Relaxed structures from a DFT study of a regular Si-N bond near the interface of nitrided SiO2 on Si(001)

They can include metastable forms and reference structures, such as a clean host or a free molecule. Learned potentials proposed many of the starting structures, and made any amorphous part.

A reaction's end (H8N10O79Si169), relaxed in r2SCAN:
266
Lattice="12.1738 0 0 0 12.1738 0 0.1774 0.0424 29.7856" pbc="T T T"
O 0.74 5.776 0.145
O 4.829 9.838 0.173
O 7.202 2.571 0.301
Si 10.67 11.712 0.346
Si 1.575 0.283 0.381
Si 8.749 3.035 0.537
Si 4.031 5.378 0.559
Si 10.76 7.869 0.576
Si 6.332 10.347 0.609
Si 5.77 1.899 0.676
O 1.284 3.415 0.657
Si 8.481 6.986 0.702
Si 3.391 9.258 0.74
Si 0.065 6.345 1.569
Si 9.781 1.259 1.733
Si 1.402 2.207 1.756
Si 10.94 9.861 1.799
Si 4.852 3.658 1.905
Si 8.609 4.956 1.864
Si 3.756 7.28 1.891
Si 7.34 8.629 1.889
Si 6.099 0.022 2.004
Si 2.402 10.931 1.97
Si 11.636 1.838 3.102
Si 10.553 5.433 3.082
Si 1.835 6.751 3.131
Si 8.023 0.612 3.215
Si 6.742 4.32 3.189
Si 5.562 7.913 3.245
Si 9.161 9.273 3.231
Si 0.585 10.293 3.248
Si 3.078 2.964 3.253
Si 4.233 11.636 3.298
Si 9.86 7.324 4.436
Si 0.038 0.023 4.529
Si 7.384 2.475 4.527
Si 11.058 3.648 4.518
Si 2.434 4.88 4.487
Si 6.16 6.102 4.596
Si 1.259 8.505 4.59
Si 4.905 9.76 4.567
Si 8.588 11.023 4.648
Si 3.707 1.243 4.689
Si 5.583 1.865 5.944
Si 9.214 3.079 5.884
Si 0.666 4.275 5.909
Si 4.281 5.492 5.874
Si 8.038 6.723 5.862
Si 11.607 7.915 5.913
Si 3.097 9.136 5.926
Si 6.735 10.386 5.933
Si 1.843 0.619 5.952
Si 10.435 11.611 5.956
Si 7.393 8.54 7.242
Si 6.161 0.033 7.302
Si 9.817 1.271 7.28
Si 1.271 2.47 7.289
Si 4.934 3.701 7.267
Si 8.621 4.912 7.253
Si 0.061 6.102 7.27
Si 3.712 7.307 7.272
Si 11.034 9.754 7.279
Si 2.491 10.96 7.286
Si 8.002 0.64 8.638
Si 3.111 3.082 8.628
Si 6.776 4.323 8.609
Si 10.427 5.518 8.64
Si 1.887 6.713 8.637
Si 5.563 7.924 8.607
Si 9.199 9.153 8.626
Si 0.685 10.344 8.65
Si 4.326 11.588 8.635
Si 11.628 1.873 8.654
Si 0.079 0.018 9.974
Si 3.714 1.252 9.967
Si 7.399 2.491 9.959
Si 11.05 3.714 10.002
Si 2.528 4.911 10.011
Si 6.189 6.136 10.005
Si 9.813 7.341 10.007
Si 1.285 8.522 10.022
Si 4.946 9.746 9.981
Si 8.602 10.974 9.987
Si 1.899 0.64 11.332
Si 5.559 1.866 11.278
Si 9.218 3.123 11.334
Si 6.779 10.345 11.341
Si 10.439 11.572 11.329
Si 0.704 4.304 11.371
Si 4.364 5.55 11.37
Si 8.01 6.727 11.393
Si 11.623 7.947 11.39
Si 3.12 9.144 11.362
Si 6.132 0.03 12.615
Si 9.858 1.271 12.605
Si 1.33 2.464 12.704
Si 5.016 3.69 12.652
Si 12.241 6.116 12.74
Si 2.474 10.983 12.692
Si 8.622 4.904 12.774
Si 3.765 7.371 12.778
Si 7.416 8.55 12.76
Si 11.029 9.785 12.758
Si 7.997 0.678 13.859
Si 11.654 1.834 14.023
Si 3.219 3.083 13.99
Si 4.318 11.575 13.995
Si 6.786 4.247 14.108
Si 1.88 6.769 14.078
Si 0.669 10.43 14.123
Si 10.462 5.467 14.161
Si 5.619 7.961 14.163
Si 9.234 9.168 14.154
Si 3.802 1.245 15.332
Si 2.526 4.882 15.317
Si 8.589 11.148 15.303
Si 7.429 2.368 15.38
Si 12.215 0.085 15.509
Si 11.031 3.573 15.479
Si 6.171 6.034 15.491
Si 9.921 7.314 15.514
Si 1.331 8.623 15.469
Si 5.056 9.89 15.476
Si 5.778 1.25 16.615
Si 0.876 3.882 16.642
Si 10.142 0.066 16.691
Si 1.911 0.957 16.677
Si 9.367 2.434 16.723
Si 4.136 5.848 16.715
Si 7.97 6.892 16.724
Si 3.303 8.97 16.734
Si 6.679 11.19 16.674
H 11.024 9.644 16.799
Si 11.636 8.287 16.857
O 3.733 7.407 17.014
O 7.286 8.406 17.012
O 1.438 2.444 17.22
O 2.412 0.037 17.93
O 0.631 4.875 17.906
H 5.569 1.804 17.978
O 9.006 3.129 18.217
O 4.006 5.136 18.185
N 3.144 9.626 18.344
N 7.243 10.713 18.319
N 9.984 11.468 18.27
O 0.44 10.706 18.449
Si 7.074 9.018 18.514
Si 2.04 10.883 18.794
Si 8.153 6.49 19.035
O 5.587 8.729 19.018
Si 8.454 11.629 19.093
Si 12.062 8.095 19.228
O 7.999 1.008 19.297
Si 11.224 10.822 19.281
O 6.692 5.857 19.407
O 8.09 8.115 19.428
Si 0.537 5.139 19.488
Si 8.251 2.585 19.564
Si 4.085 8.778 19.563
Si 3.628 5.582 19.704
O 11.929 6.54 19.684
O 6.804 3.282 19.841
O 3.762 7.194 19.893
N 9.36 5.794 20.012
H 2.005 7.691 19.964
N 1.381 8.484 20.002
O 2.074 5.18 20.056
N 11.016 9.232 20.056
O 11.668 4.097 20.173
O 2.103 11.243 20.366
Si 6.309 4.701 20.473
O 11.254 11.914 20.505
H 9.584 6.563 20.65
O 8.751 11.085 20.599
O 4.692 4.787 20.652
Si 10.178 4.486 20.764
N 9.251 3.013 20.916
H 1.133 8.55 20.984
O 4.045 9.634 20.95
Si 9.995 11.651 21.503
Si 2.94 10.633 21.601
O 7.15 4.97 21.841
Si 10.753 9.041 21.763
O 9.471 8.145 22.18
O 10.459 5.112 22.259
O 3.494 11.959 22.33
O 9.534 0.699 22.36
Si 9.181 2.252 22.468
O 10.469 10.471 22.467
O 12.05 8.482 22.581
O 2.118 9.771 22.697
O 5.818 0.455 23.206
O 7.744 2.249 23.238
Si 6.996 5.631 23.309
O 10.357 2.832 23.408
O 7.428 7.192 23.414
O 5.407 5.554 23.496
Si 4.263 0.311 23.625
O 0.413 4.298 23.607
Si 10.976 4.314 23.567
Si 0.956 9.144 23.612
Si 8.748 8.111 23.658
O 2.877 5.196 24.007
Si 6.927 1.173 24.142
O 3.826 1.777 24.2
O 8.417 9.586 24.286
O 7.798 4.783 24.44
H 9.641 7.428 24.588
O 1.468 7.944 24.568
O 0.369 10.285 24.576
Si 1.549 4.592 24.706
Si 4.34 5.417 24.664
O 7.863 12.178 24.688
O 4.032 11.388 24.794
O 10.371 4.921 24.934
O 10.269 11.41 25.104
Si 8.725 10.921 25.18
O 6.118 1.887 25.388
Si 4.578 2.45 25.501
O 4.653 4.072 25.516
O 4.459 6.774 25.539
O 1.856 3.278 25.582
Si 8.924 4.594 25.6
O 1.044 5.65 25.79
Si 11.655 10.913 25.759
Si 0.902 7.227 25.912
O 5.296 9.383 25.9
O 8.947 3.097 26.229
O 11.506 7.475 26.156
Si 4.29 10.638 26.183
Si 5.225 7.855 26.477
O 0.338 12.063 26.497
O 8.374 10.665 26.736
O 8.648 5.618 26.797
O 6.718 7.369 26.777
O 2.924 9.982 26.773
N 3.718 2.044 26.949
O 11.269 9.877 26.934
Si 2.242 2.933 27.116
O 1.695 7.72 27.218
O 9.222 8.148 27.201
Si 10.813 8.383 27.295
O 4.809 11.734 27.275
Si 8.129 6.988 27.449
O 10.749 1.469 27.454
Si 9.334 2.23 27.557
H 7.223 1.271 27.71
Si 12.2 0.846 27.772
N 8.19 0.994 27.824
O 1.092 2.041 27.775
O 4.281 7.946 27.795
Si 2.833 8.696 27.765
Si 4.169 0.833 28.076
O 2.3 4.265 28.06
Si 8.417 11.502 28.124
O 9.492 3.284 28.799
O 11.336 8.034 28.771
O 9.829 11.31 28.918
O 2.901 0.394 28.981
O 5.311 1.46 29.032
O 7.937 6.778 29.026
O 7.257 10.819 29.019
H 5.112 5.62 29.181
O 2.513 9.12 29.276
N 0.174 0.104 29.351
Si 2.082 4.708 29.622

A reaction's end (H8N10O79Si169), relaxed in r2SCAN:
266
Lattice="12.1738 0 0 0 12.1738 0 0.1774 0.0424 29.7856" pbc="T T T"
O 0.745 5.764 0.133
O 4.862 9.843 0.167
O 7.216 2.588 0.304
Si 10.696 11.719 0.337
Si 1.612 0.285 0.372
Si 8.765 3.045 0.557
O 1.292 3.404 0.639
Si 4.035 5.378 0.552
Si 10.77 7.874 0.595
Si 6.36 10.361 0.611
Si 5.783 1.909 0.668
Si 8.489 6.993 0.727
Si 3.416 9.274 0.721
Si 0.074 6.334 1.561
Si 9.792 1.256 1.735
Si 1.412 2.205 1.748
Si 10.944 9.87 1.807
Si 4.855 3.659 1.902
Si 8.611 4.961 1.883
Si 3.758 7.286 1.873
Si 7.349 8.64 1.903
Si 6.105 0.032 2.004
Si 2.419 10.93 1.966
Si 11.643 1.838 3.1
Si 10.559 5.435 3.089
Si 1.84 6.75 3.122
Si 8.028 0.611 3.218
Si 6.739 4.318 3.196
Si 5.558 7.913 3.241
Si 9.168 9.279 3.244
Si 0.595 10.296 3.245
Si 3.079 2.965 3.25
Si 4.241 11.636 3.299
Si 9.857 7.321 4.444
Si 0.036 0.021 4.527
Si 7.379 2.47 4.532
Si 11.054 3.644 4.521
Si 2.429 4.878 4.484
Si 6.148 6.099 4.598
Si 1.253 8.5 4.585
Si 4.899 9.754 4.567
Si 3.7 1.24 4.687
Si 8.581 11.021 4.658
Si 5.574 1.855 5.946
Si 9.207 3.074 5.889
Si 0.661 4.273 5.91
Si 4.269 5.481 5.878
Si 8.026 6.715 5.865
Si 11.603 7.911 5.917
Si 3.087 9.129 5.925
Si 6.725 10.373 5.936
Si 1.836 0.616 5.951
Si 10.431 11.607 5.958
Si 7.374 8.525 7.25
Si 6.141 0.016 7.302
Si 9.806 1.262 7.283
Si 1.261 2.465 7.29
Si 4.916 3.684 7.273
Si 8.601 4.903 7.261
Si 0.045 6.094 7.278
Si 3.69 7.294 7.272
Si 11.022 9.746 7.282
Si 2.471 10.952 7.282
Si 7.985 0.62 8.631
Si 3.095 3.065 8.643
Si 6.751 4.306 8.618
Si 10.407 5.507 8.648
Si 1.87 6.699 8.647
Si 5.536 7.905 8.61
Si 9.184 9.14 8.628
Si 4.3 11.576 8.634
Si 11.618 1.866 8.653
Si 0.67 10.332 8.654
Si 3.686 1.227 9.984
Si 7.373 2.461 9.955
Si 11.028 3.698 10.007
Si 2.505 4.894 10.024
Si 6.148 6.115 10.015
Si 9.787 7.329 10.016
Si 1.26 8.507 10.031
Si 4.895 9.726 9.973
Si 8.579 10.958 9.986
Si 0.064 12.183 9.972
Si 5.536 1.846 11.287
Si 9.192 3.081 11.323
Si 6.726 10.333 11.308
Si 10.421 11.57 11.32
Si 1.871 0.606 11.357
Si 0.683 4.274 11.38
Si 4.327 5.536 11.403
Si 7.97 6.71 11.39
Si 11.601 7.925 11.402
Si 3.085 9.119 11.387
Si 9.856 1.252 12.621
Si 6.086 12.167 12.612
Si 1.292 2.429 12.718
Si 4.998 3.669 12.671
Si 8.595 4.869 12.741
Si 12.216 6.084 12.748
Si 7.323 8.542 12.726
Si 10.998 9.783 12.743
Si 2.42 10.937 12.736
Si 3.707 7.353 12.829
Si 7.962 0.646 13.828
Si 3.194 3.039 13.988
Si 4.276 11.542 14.016
Si 11.621 1.869 14.066
Si 6.779 4.254 14.113
Si 10.425 5.407 14.121
Si 1.823 6.722 14.147
Si 9.138 9.207 14.056
Si 5.563 7.973 14.204
Si 0.606 10.368 14.185
Si 3.758 1.209 15.348
Si 7.399 2.337 15.329
Si 2.569 4.83 15.344
Si 9.776 7.337 15.325
Si 8.505 11.12 15.296
Si 12.172 0.066 15.512
Si 6.173 6.047 15.519
Si 11.017 3.628 15.642
Si 1.18 8.533 15.584
Si 4.95 9.883 15.555
Si 5.742 1.289 16.603
Si 1.883 0.881 16.713
Si 9.334 2.298 16.658
Si 0.974 3.821 16.697
Si 4.173 5.816 16.747
Si 7.931 7.035 16.72
Si 6.603 11.237 16.698
Si 10.097 12.128 16.689
Si 3.176 8.887 16.809
Si 11.354 8.157 16.861
H 10.761 9.516 16.922
O 3.698 7.354 17.035
O 7.24 8.529 17.03
N 10.469 4.937 17.192
H 9.473 5.123 17.233
H 10.957 5.825 17.158
O 1.485 2.373 17.291
H 5.573 1.867 17.964
O 0.873 4.854 17.975
O 2.351 12.117 17.98
O 8.927 3.09 18.105
H 10.702 4.492 18.07
O 4.189 5.171 18.255
N 9.934 11.345 18.268
O 0.394 10.499 18.398
N 7.153 10.825 18.375
Si 7.005 9.129 18.535
N 2.978 9.472 18.456
Si 1.943 10.793 18.82
O 5.535 8.725 19.023
Si 8.382 6.739 19.058
Si 8.45 11.655 19.137
Si 11.185 10.608 19.232
Si 11.172 7.51 19.258
O 8.145 1.062 19.412
Si 8.332 2.668 19.549
Si 0.856 5.234 19.543
O 7.126 5.844 19.528
O 8.089 8.32 19.453
Si 4.045 8.744 19.621
N 9.913 6.265 19.741
O 0.413 6.8 19.683
Si 3.79 5.603 19.773
O 6.873 3.295 19.923
O 3.688 7.205 19.98
N 10.968 9.046 20.078
O 11.827 4.372 20.223
O 2.325 5.004 20.168
O 1.958 11.052 20.416
O 11.32 11.733 20.413
Si 6.535 4.752 20.558
O 8.761 11.104 20.639
Si 10.333 4.829 20.732
O 4.941 4.949 20.711
N 9.371 3.316 20.807
O 4.041 9.644 20.976
Si 10.07 11.675 21.449
Si 2.912 10.602 21.642
Si 10.74 9.027 21.816
O 7.352 5.037 21.934
O 9.78 0.899 22.106
Si 9.29 2.411 22.323
O 10.505 5.345 22.272
O 9.432 8.196 22.269
O 3.473 11.966 22.298
O 10.498 10.509 22.458
O 12.046 8.473 22.599
O 2.162 9.733 22.767
O 7.827 2.266 23.047
O 5.845 0.512 23.097
O 10.376 3.006 23.345
Si 7.055 5.66 23.397
O 5.462 5.513 23.485
Si 4.303 0.33 23.563
O 0.436 4.415 23.603
Si 11.002 4.475 23.554
O 7.422 7.231 23.556
Si 0.956 9.114 23.624
Si 8.736 8.175 23.742
Si 6.983 1.24 24
O 2.905 5.235 24.005
O 3.853 1.784 24.16
O 8.388 9.662 24.31
O 7.819 4.791 24.531
O 7.933 0.092 24.575
Si 4.376 5.429 24.648
O 1.449 7.915 24.589
O 0.371 10.271 24.576
Si 1.581 4.634 24.714
H 9.645 7.53 24.683
O 4.141 11.402 24.74
O 10.398 5.023 24.942
O 10.294 11.453 25.098
Si 8.737 11.006 25.162
O 6.181 1.961 25.251
Si 4.624 2.463 25.449
O 4.66 4.085 25.509
O 4.516 6.795 25.502
O 1.882 3.292 25.552
Si 8.986 4.638 25.651
O 1.09 5.653 25.845
Si 11.668 10.92 25.752
O 5.357 9.395 25.883
Si 0.903 7.227 25.951
Si 4.35 10.653 26.141
O 11.506 7.456 26.211
O 9.047 3.136 26.253
Si 5.265 7.869 26.46
O 0.363 12.058 26.493
O 2.972 9.998 26.71
O 8.359 10.764 26.712
O 6.745 7.364 26.785
N 3.767 2.043 26.905
O 8.717 5.65 26.859
O 11.265 9.887 26.921
Si 2.286 2.933 27.082
O 1.704 7.766 27.232
O 9.219 8.197 27.25
O 4.847 11.744 27.248
Si 10.818 8.403 27.321
O 10.793 1.484 27.474
Si 8.148 7.013 27.485
Si 9.39 2.262 27.585
O 1.146 2.028 27.743
Si 2.867 8.735 27.732
Si 12.241 0.846 27.767
H 7.261 1.346 27.791
O 4.302 7.962 27.763
N 8.226 1.047 27.853
O 2.336 4.251 28.049
Si 4.205 0.841 28.051
Si 8.437 11.549 28.127
O 9.536 3.31 28.832
O 11.35 8.073 28.796
O 9.858 11.327 28.9
O 2.942 0.407 28.97
O 5.345 1.472 29.011
O 7.289 10.851 29.027
O 7.928 6.801 29.057
H 5.118 5.618 29.174
O 2.557 9.184 29.239
N 0.208 0.105 29.347
Si 2.092 4.698 29.607

A reaction's end (H8N10O79Si169), relaxed in r2SCAN:
266
Lattice="12.1738 0 0 0 12.1738 0 0.1774 0.0424 29.7856" pbc="T T T"
O 0.734 5.771 0.133
O 4.84 9.85 0.181
O 7.199 2.577 0.275
Si 10.678 11.717 0.333
Si 1.583 0.294 0.36
Si 8.749 3.029 0.521
Si 4.021 5.385 0.537
Si 5.764 1.909 0.645
O 1.286 3.409 0.626
Si 10.755 7.87 0.568
Si 6.349 10.348 0.601
Si 8.473 7.004 0.7
Si 3.398 9.281 0.74
Si 0.062 6.344 1.556
Si 9.78 1.26 1.726
Si 1.4 2.214 1.74
Si 8.603 4.96 1.84
Si 10.945 9.867 1.789
Si 4.847 3.664 1.886
Si 3.748 7.287 1.875
Si 7.341 8.639 1.9
Si 6.103 0.035 1.98
Si 2.405 10.95 1.965
Si 11.633 1.847 3.091
Si 10.543 5.439 3.07
Si 1.83 6.758 3.122
Si 8.018 0.621 3.207
Si 3.073 2.975 3.24
Si 6.737 4.327 3.172
Si 5.551 7.92 3.239
Si 9.166 9.284 3.231
Si 0.586 10.305 3.242
Si 4.239 11.65 3.287
Si 9.856 7.329 4.433
Si 0.03 0.033 4.523
Si 7.377 2.485 4.519
Si 11.05 3.656 4.511
Si 2.428 4.888 4.481
Si 6.154 6.108 4.587
Si 1.253 8.513 4.584
Si 4.898 9.77 4.561
Si 8.582 11.032 4.644
Si 3.702 1.254 4.679
Si 1.837 0.629 5.945
Si 5.575 1.875 5.939
Si 9.207 3.087 5.881
Si 0.657 4.285 5.905
Si 4.275 5.5 5.869
Si 8.03 6.728 5.859
Si 11.601 7.922 5.913
Si 3.089 9.146 5.923
Si 6.728 10.392 5.929
Si 10.426 11.621 5.955
Si 7.383 8.546 7.242
Si 6.15 0.04 7.297
Si 9.805 1.279 7.281
Si 1.262 2.479 7.287
Si 4.927 3.709 7.265
Si 8.612 4.917 7.254
Si 0.05 6.109 7.276
Si 3.702 7.314 7.27
Si 11.023 9.761 7.28
Si 2.477 10.97 7.283
Si 7.988 0.647 8.64
Si 3.103 3.096 8.627
Si 6.767 4.323 8.613
Si 10.413 5.525 8.65
Si 1.878 6.722 8.642
Si 5.553 7.929 8.606
Si 9.187 9.161 8.632
Si 4.311 11.599 8.631
Si 11.618 1.881 8.654
Si 0.672 10.352 8.653
Si 0.067 0.028 9.979
Si 3.707 1.268 9.966
Si 7.383 2.49 9.973
Si 11.033 3.714 10.01
Si 2.517 4.92 10.019
Si 6.178 6.137 10.004
Si 9.794 7.349 10.021
Si 1.27 8.531 10.029
Si 4.925 9.754 9.974
Si 8.585 10.984 9.992
Si 1.894 0.658 11.329
Si 5.542 1.871 11.3
Si 9.204 3.117 11.349
Si 6.748 10.357 11.336
Si 10.425 11.585 11.335
Si 0.689 4.307 11.376
Si 4.358 5.557 11.376
Si 7.985 6.731 11.407
Si 11.607 7.954 11.403
Si 3.107 9.151 11.368
Si 6.108 0.026 12.637
Si 9.849 1.271 12.637
Si 1.322 2.472 12.715
Si 5.003 3.702 12.673
Si 12.216 6.111 12.749
Si 2.479 11.006 12.685
Si 8.603 4.901 12.784
Si 3.753 7.374 12.786
Si 7.357 8.563 12.756
Si 11.008 9.801 12.765
Si 7.976 0.667 13.881
Si 3.202 3.096 14.011
Si 4.301 11.576 14.04
Si 11.66 1.839 14.052
Si 6.772 4.261 14.133
Si 1.873 6.741 14.07
Si 9.175 9.178 14.124
Si 0.672 10.468 14.098
Si 10.437 5.457 14.176
Si 5.577 7.988 14.205
Si 8.54 11.123 15.328
Si 3.806 1.269 15.356
Si 7.414 2.365 15.392
Si 2.506 4.877 15.364
Si 1.343 8.635 15.384
Si 12.234 0.09 15.544
Si 11.023 3.569 15.52
Si 6.15 6.056 15.515
Si 9.836 7.327 15.47
Si 4.999 9.903 15.572
Si 11.589 8.405 16.641
H 11.008 9.775 16.593
Si 1.942 0.982 16.728
Si 5.777 1.264 16.655
Si 9.367 2.341 16.708
Si 0.858 3.898 16.718
Si 10.13 12.181 16.686
Si 4.129 5.839 16.752
Si 7.925 6.918 16.778
Si 3.207 8.931 16.79
Si 6.658 11.192 16.756
O 3.663 7.38 17.039
O 7.272 8.437 17.082
O 1.432 2.455 17.289
O 2.535 0.062 17.971
H 5.571 1.849 18.005
O 0.588 4.909 17.972
O 9.043 2.92 18.246
O 4.06 5.14 18.226
O 0.451 10.898 18.347
N 9.975 11.442 18.288
N 2.895 9.492 18.436
N 7.212 10.704 18.409
Si 6.966 9.014 18.585
H 10.478 6.195 18.71
Si 2.022 10.932 18.796
H 9.14 4.6 18.891
O 5.419 8.756 18.912
Si 11.669 8.035 18.951
Si 8.16 6.547 19.093
N 10.211 7.096 19.093
Si 8.471 11.572 19.173
Si 11.299 10.927 19.27
O 7.981 0.926 19.443
Si 0.72 5.324 19.534
O 6.639 5.944 19.461
O 0.57 6.96 19.582
O 7.888 8.137 19.594
Si 3.972 8.702 19.591
Si 8.292 2.501 19.655
N 9 5.132 19.759
Si 3.688 5.539 19.765
O 6.864 3.25 19.892
O 3.646 7.158 19.968
N 11.346 9.339 20.043
O 2.189 4.98 20.11
H 10.183 6.938 20.101
O 11.674 4.535 20.275
O 2.001 11.128 20.402
Si 6.392 4.707 20.477
O 11.28 12.033 20.48
O 4.769 4.757 20.694
O 8.87 11.015 20.66
Si 10.121 4.426 20.829
O 4.002 9.607 20.944
N 9.399 2.837 20.971
Si 10.109 11.637 21.541
Si 2.943 10.63 21.623
Si 10.999 9.054 21.732
O 7.202 4.943 21.875
O 9.65 8.209 22.073
O 10.256 5.114 22.312
O 3.541 11.987 22.253
O 10.746 10.481 22.441
O 9.626 0.596 22.513
Si 9.294 2.158 22.547
O 12.224 8.402 22.564
O 2.207 9.818 22.795
O 5.856 0.48 23.169
O 7.846 2.213 23.292
Si 7.05 5.667 23.306
O 7.607 7.191 23.335
O 10.46 2.823 23.45
O 5.455 5.713 23.498
Si 4.297 0.329 23.57
Si 10.935 4.362 23.596
O 0.373 4.461 23.59
Si 8.914 8.13 23.551
Si 1.049 9.107 23.641
O 2.898 5.222 23.961
Si 6.958 1.155 24.148
O 3.846 1.788 24.147
O 8.529 9.586 24.21
O 7.759 4.797 24.484
H 9.835 7.471 24.47
Si 4.36 5.458 24.626
O 1.578 7.931 24.614
O 0.378 10.209 24.599
Si 1.562 4.641 24.67
O 4.058 11.402 24.737
O 7.842 12.127 24.709
O 10.33 4.928 24.977
O 10.3 11.417 25.098
Si 8.765 10.897 25.161
O 6.125 1.878 25.372
O 4.686 4.084 25.429
Si 4.591 2.464 25.451
O 1.849 3.295 25.514
Si 8.882 4.578 25.636
O 4.426 6.775 25.572
O 1.123 5.657 25.823
Si 11.672 10.885 25.757
Si 0.967 7.231 25.944
O 5.299 9.393 25.863
O 11.565 7.47 26.148
Si 4.297 10.655 26.135
O 8.925 3.067 26.226
Si 5.226 7.872 26.464
O 0.364 12.032 26.49
O 6.72 7.376 26.741
O 2.932 9.998 26.732
O 8.414 10.619 26.717
N 3.716 2.07 26.898
O 8.599 5.567 26.862
O 11.257 9.865 26.936
Si 2.23 2.948 27.056
O 9.242 8.095 27.127
O 4.8 11.757 27.232
O 1.72 7.736 27.266
Si 10.825 8.359 27.272
O 10.747 1.436 27.419
Si 8.117 6.985 27.437
Si 9.332 2.195 27.543
Si 12.207 0.838 27.742
H 7.223 1.228 27.68
O 1.081 2.048 27.709
N 8.191 0.957 27.808
O 4.311 8 27.8
Si 2.858 8.739 27.762
Si 4.163 0.859 28.033
O 2.289 4.263 28.027
Si 8.431 11.466 28.102
O 9.507 3.247 28.786
O 11.315 8.013 28.76
O 2.897 0.425 28.948
O 9.837 11.297 28.913
O 5.304 1.479 28.997
O 7.917 6.853 29.022
O 7.27 10.78 28.996
H 5.108 5.633 29.164
N 0.18 0.118 29.334
O 2.53 9.188 29.264
Si 2.074 4.706 29.59
